* Tc2ScAs (Cmcm): r2SCAN atomic volume 15.9 Å3/atom
* GdYbON (R3m): r2SCAN atomic volume 14.4 Å3/atom